Calculated properties

At the r²SCAN+rVV10 level, a neutral Se vacancy in 1T-PtSe2 (P-3m1) (Se-rich) shows an E$_f$ of 2.14 eV.
At the r²SCAN+rVV10 level, Cu2 S3 Ti1 (P2$_1$/m) shows a vertical distance between the top and bottom atoms of a layer of 3.10 angstrom, an interlayer distance in the bulk crystal of 5.75 angstrom and a minimum interlayer atom–atom distance of 3.48 angstrom.